Calculated properties

- IGZO, O primary knock-on atom (PKA), layered, Ga/Zn-ordered structure, axes b < a < c, bonded to 1 Ga and 3 In, 182-atom cell at 0 K, kicked along [-1 0.49 -0.37], 60° from pointing at a bonded neighbour, on a line that passes 0.8 Å from the Zn atom 3.7 Å ahead, one trajectory after a recoil of 20.6 eV: HSE06 on r2SCAN geometries (remark: not checked against measurements; may be off, as a trajectory didn't conserve energy well; may depend on the k-points and the cell's size) max. PE over trajectory frames (perfect lattice taken as zero) 16.82 eV
- aluminum fluoride, F primary knock-on atom (PKA), α-AlF3 structure, bonded to 2 Al, 176-atom cell at 0 K, kicked along [-0.74 -0.26 1 0.58], 97° from pointing at a bonded neighbour, on a line that passes 0.1 Å from the F atom 2.9 Å ahead, one trajectory after a recoil of 24.8 eV: r2SCAN molecular dynamics PE at 2.84 fs, referenced to the perfect lattice 0.62 eV, PE at 4.26 fs, referenced to the perfect lattice 1.46 eV, PE at 6.41 fs, referenced to the perfect lattice 3.47 eV, PE at 9.4 fs, referenced to the perfect lattice 8.34 eV, PE at 13.64 fs, referenced to the perfect lattice 15.20 eV, PE at 20.66 fs, referenced to the perfect lattice 8.33 eV
- hexagonal silicon carbide (#186), C primary knock-on atom (PKA), 4H polytype, on one of the polytype's inequivalent sites, bonded to 4 Si, 192-atom cell at 0 K, kicked along [0.45 0.55 -1 0.12], 26° from pointing at a bonded neighbour, on a line that passes 0.8 Å from the C atom 3.0 Å ahead, one trajectory after a recoil of 51.4 eV: r2SCAN molecular dynamics PE at 2.35 fs, referenced to the perfect lattice 8.57 eV, PE at 3.16 fs, referenced to the perfect lattice 16.12 eV, PE at 4.93 fs, referenced to the perfect lattice 20.57 eV, PE at 7.04 fs, referenced to the perfect lattice 10.51 eV, PE at 10.71 fs, referenced to the perfect lattice 17.89 eV, PE at 15.98 fs, referenced to the perfect lattice 20.34 eV
- boron nitride, N primary knock-on atom (PKA), hexagonal BN structure, bonded to 3 B, 192-atom cell at 0 K, at r2SCAN+rVV10's lattice, kicked about 3° off [11-20], 33° from pointing at a bonded neighbour, on a line that passes 0.1 Å from the N atom 2.5 Å ahead, one trajectory after a recoil of 32.6 eV: r²SCAN (remark: not checked against measurements) max. PE over trajectory frames (perfect lattice taken as zero) 24.63 eV